First-principles data

1. wurtzite GaN in P63mc, nearest-neighbor Ca_Ga–Cd_Ga pair, charge +1, spin 3/2, about C1 symmetry, nucleus: Ga with 4 N at 1.91 to 1.94 Å, 5.45 Å from the atom with the most spin: r2SCAN on HSE06 geometries (remark: a state with opposed spins is lower; the ground state is unsure) e²qQ/h for ⁶⁹Ga 8.66 MHz, site spin magnetisation (Voronoi-cell integration) -0.006 electrons
2. clean Mo(110), surface Mo atom (bonded to 10 Mo, and to Cl of the adsorbate; level with the adsorbate-free surface's top heavy atom; one of 7 alike) beside reacted NbCl5 (split into Cl2Nb (on Mo) and 3 × Cl (on Mo)), coverage 0.89 per nm²: r2SCAN+rVV10 (remark: other products may be lower) shortest Mo-Mo bond distance 2.56 Å, longest Mo–Mo bond length 3.15 Å, Mo–Cl bond length to the adsorbate 2.53 Å
3. heavily doped ZnTe (F-43m) with 1.56% substitution of Te by N ([N] = 2.8×10²⁰ cm⁻³), periodic array of neutral dopants, at the undoped r2SCAN+rVV10 lattice, no spin-orbit coupling: r²SCAN (remark: not checked against measurements) rigid-band E_V − E_F of the undoped host at the same hole density 0.102 eV, rigid-band density of states at the Fermi level of the undoped host at the same hole concentration 4.2e+21 per eV per cm³
4. Ti_Ni at the Σ7 (321)[-111] STGB in CsCl-type NiAl, 1.09 solute atoms per nm²: GGA-PBEsol (remark: not checked against measurements) E_seg at the most stable site vs. the same site type in bulk NiAl (negative if bound) -1.13 eV
5. monoclinic HfO2, nearest-neighbor S_O–Sc_Hf pair, in its lowest form at each charge: r²SCAN (remark: not checked against measurements) relaxation volume in charge state +1 with the Fermi level at the valence band maximum 5.8 Å^3, V_rel (q = +1, E_F = CBM) 6.7 Å^3, dΔE_f/dε for (001) in-plane biaxial strain (positive in tension), q = +1, ε_F = 0 at the VBM -200 meV/%, strain derivative of the defect formation energy under uniaxial tension along [100], charge state +1, Fermi level at the VBM -41 meV/%
6. luzonite Ga3AlAs4 in P-43m, Ta on Ga's site, an ordered alloy: r2SCAN with HSE06 band edges lower limit of the stable charge states 0.00 e
7. amorphous Ga-Zn-O with Ga:Zn = 5:1, O atom (bonded to 2 Ga; to 2 Ga and 1 Zn without the defect; 1.48 Å from the defect) at interstitial H (charge -1; as a hydroxyl; nearest metals Zn at 2.5 Å, Ga at 2.5 Å, Ga at 2.6 Å, Ga at 2.6 Å and Ga at 2.8 Å): HSE06 on r2SCAN geometries (remark: such values missed their lab check; a learned potential made the glass; metals trap two of the electrons) C_Q(¹⁷O) -5.47 MHz
8. hydroxylated β-Ga2O3(010), with 5.8 terminal OH and 5.8 bridging OH per nm², surface Ga atom (bonded to 5 O, and to O of the adsorbate; 1.8 Å below the adsorbate-free surface's top heavy atom) beside the adsorbed product of the step O-GaEt2* + N2O → O-GaEt(OEt)* + N2 (earlier: GaEt3 binds at O-H and loses Et as C2H6), coverage 0.73 per nm²: r2SCAN ΔSCF on r2SCAN+rVV10 geometries (remark: its lab check passed, but had no case like this; its calibration, in a metal, may not carry over; the product may have lower forms) binding energy E_b of the gallium 2p3/2 level with respect to the vacuum level of the surface without adsorbates (calibrated to one measured line) 1122.34 eV
9. amorphous In-Ga-O with In:Ga = 1:2, Ga atom (bonded to 4 O; 3.08 Å from the defect) at an O vacancy holding one H (charge -1; as H on metal; the missing O was bonded to 1 In and 2 Ga; nearest metals Ga at 1.6 Å, In at 1.7 Å, Ga at 2.1 Å, Ga at 3.2 Å and Ga at 3.8 Å): r²SCAN (remark: not checked against measurements; a learned potential made the glass; metals trap two of the electrons, and in HSE06 such forms are almost never as stable as charge +1; without the cell's charged background, about 0.2 eV higher per unit of positive charge; with the core hole its sign may differ) ΔE_B(Ga 1s, initial state) with respect to the pristine-film Ga average -0.12 eV, ΔE_B(Ga 1s, initial state) with respect to the same site in the defect-free cell -0.04 eV
10. amorphous phase of HfAl2O5, reaction Hf-O + HCl → Hf-Cl + H-O of one molecule with one Hf-O bond, at one 3.89 Å bond picked for a low transition state and for a low product, with the attacked Hf bonded to 6 O, and the leaving O to 1 Al and 2 Hf at angles of 64°, 67° and 134° to the bond, before the molecule comes: r2SCAN+rVV10 (remark: a learned potential made the glass) net atomic charge on the attacked Hf (Bader) 2.59 e, net Bader charge on the departing O -1.45 e
11. extra Ir atom in porous organosilicate dielectric (SiCOH) with 2 CH3 : 3 Si, charge 0, mean over cells: PBEsol on r2SCAN geometries (remark: not checked against measurements; the glass is a bond-switching model; a saddle is unconfirmed) E_m for migration 10 Å away from the lowest-energy site 1.90 eV
12. indium vacancy near the Al2O3/In0.5Ga0.5As(110) interface, 7.0 Å into the In0.5Ga0.5As from interface 2, the lower (110) face of In0.5Ga0.5As against Al2O3, at a site bonded to 4 As, Fermi level at the VBM of In0.5Ga0.5As, against tetragonal In: r²SCAN (remark: one site in one model; the defect moves or rebonds away from this site; not checked against measurements) defect formation energy in charge state +3 3.50 eV, defect formation energy in charge state +2 3.62 eV, defect formation energy in charge state +1 3.17 eV
13. α-cristobalite SiO2(101) with 4.9 single silanols per nm², band of the O-H stretch of hydrogen-bonded OH bonded to Hf and Si (one mode per cell) at the reacting site before the step O-HfI3* + H → O-HfI2* + HI (earlier: HfI4 binds at O-H and loses I as HI), 1.6 nm² cell: r2SCAN+rVV10 (remark: not checked against measurements) infrared band strength per cell for out-of-plane polarisation 0.6 km/mol
14. bilayer of GaSe-type Ga2SSe (Se-Ga-Ga-S from the bottom) on HfS2 sliding from AbC AccA to AbC BaaB stacking, sites lettered from the bottom, anions in capitals, strained to a common lattice: DFT-LDA (remark: not checked against measurements; the LDA lacks long-range dispersion) interlayer binding energy (in AbC AccA stacking) 10.89 meV/Å²
15. amorphous In-Ga-Zn oxide (In:Ga:Zn = 10:1:1), O atom (bonded to 4 In; 3.79 Å from the defect) at an O vacancy (charge 0; the missing O was bonded to 3 In and 1 Ga; nearest metals Ga at 1.7 Å, In at 1.9 Å, In at 2.4 Å, In at 2.9 Å and In at 3.5 Å): HSE06 on r2SCAN geometries (remark: such values missed their lab check; a learned potential made the glass) C_Q(¹⁷O) 3.39 MHz
16. amorphous In-Zn oxide (In:Zn = 1:2), Zn atom (bonded to 4 O at 1.87 to 2.09 Å), defect-free, quenched sample 6: r2SCAN with semicore states (remark: such values missed their lab check; a learned potential made the glass) ⁶⁷Zn C_Q 26.9 MHz
17. Mg at the Σ3 (111)[1-10] symmetric tilt grain boundary (coherent twin) in fcc Ir, substituting for Ir, 1.3 solute atoms per nm²: PBEsol + Landauer transport (remark: the same calculation in r2SCAN missed its lab check on pure metals' clean boundaries; may not be converged) excess specific resistance relative to the clean boundary 0.113 fΩ m², AR 0.209 fΩ m², electron reflection coefficient R (mean) 28.6 %, Landauer–Büttiker conductance per unit area 1.367 ×10¹⁵ S/m²
18. amorphous indium gallium zinc oxide with an atomic ratio of In:Ga:Zn = 2:3:1, O atom (bonded to 1 In and 2 Ga; 3.20 Å from the defect) at an O vacancy (charge 0; the missing O was bonded to 1 In and 2 Ga; nearest metals Ga at 1.6 Å, Ga at 1.6 Å, In at 2.3 Å, Ga at 3.5 Å and Ga at 3.8 Å): LAK on r2SCAN geometries (remark: such values missed their lab check; a learned potential made the glass) C_Q(¹⁷O) 5.92 MHz
19. α-Al2O3 in R-3c, vanadium (V, which isn't a vacancy) on Al's site, net spin 2 μB at charge 0 and 3 μB at charge -1: HISS mass-weighted structural difference ΔQ = (Σ m_i ΔR_i²)^½ between charge states 0 and -1 0.99 amu^½ Å, maximum displacement of any atom between the q = 0 and q = -1 geometries 0.09 Å
20. interstitial H in amorphous In-Hf oxide (In:Hf = 5:1), 155-atom sample no. 2, Fermi level at the conduction band minimum, against ½H2: HISS (remark: a learned potential made the glass; the activation energy is too high, to judge by measurements on In-Ga-Zn oxides) sum of the lowest formation energy and the long-range migration barrier, charge +1 0.68 eV
21. surface step SiH4* + Cl* → SiH3* + HCl* on the Si-terminated (112) surface of tetragonal MoSi2 with 8.1 pre-adsorbed Cl per nm², 1.24 nm² cell: r2SCAN+rVV10//rev-vdW-DF2 (remark: the same calculation in rev-vdW-DF2 missed its lab check on clean surfaces' barriers; the surface itself rearranges; the layer has a lower arrangement that the search missed; the barrier may be too high, as the path starts above the reactants' lowest state; the layer rearranges into a higher form than its reference, and a lower one may exist; may include a further rebuilding of the surface) energy barrier measured from the isolated adsorbed reactants 2.12 eV
22. the aqueous equilibrium [ScCl2(H2O)5]⁺ ⇌ [ScCl2(OH)(H2O)3] + H2O + H⁺: PBE0-D3(BJ)/SMD//B3LYP-D4 with no outer waters and a literature proton hydration energy (remark: the same calculation in ωB97M-V/SMD missed its lab check; the method's mean absolute error on like measurements is 4.1 log units) pK_a at 25 °C 0.6
23. SiH2I2* → SiHI2* + H* on O-precovered, Si-terminated Mo3Si(110) (17.0 O/nm²), 1.35 nm² cell: optB88-vdW//rev-vdW-DF2 (remark: the same calculation in rev-vdW-DF2 missed its lab check on clean surfaces' barriers; the layer has a lower arrangement that the search missed; the barrier may be too high, as the path starts above the reactants' lowest state; the saddle has no imaginary mode on a rigid slab; the surface itself rearranges; counts from the reactant's rearranged layer; the top may be too high, as its layer is in a higher form than the reactant's; the search may have missed a lower arrangement of the layer; may include a further rebuilding of the surface; the saddle is mainly another motion than the bond's breaking; it binds differently on the clean surface) change in transition-state energy from the clean surface, with both energies relative to the gas 1.54 eV
24. otherwise H-terminated Si(110), band of the Ge-Si stretch of SiH2 bonded to Cl and Ge (one mode per cell) at the reacting site before the step SiH2Cl* → SiH* + HCl(g) (at two bonded surface atoms (Ge-SiH2Cl and Ge-H)), 1.3 nm² cell: GGA-PBEsol (remark: not checked against measurements; less sure, as it couples to atoms that were held) infrared band strength per cell for out-of-plane polarisation 0.1 km/mol